crystal; symmetry; system; theory; remark; ΔE_sub [eV]
Hf5Si3; P63/mcm; Sb_Hf center (15-fold site), 1-in-20 replacement; r2SCAN+SOC; -; 3.16
As2CuLu; P4/nmm; Au_Cu center, 1-in-8 replacement; r2SCAN+rVV10; doubtful: it includes the strain energy of another functional's geometry; 0.60
Al8Mo3; C2/m; W_Mo center (11-fold site), 1-in-9 replacement; r²SCAN; -; 0.62
BaPtTi; P4/nmm; Au_Pt center, 1-in-8 replacement; MS0; doubtful: it includes the strain energy of another functional's geometry; 0.84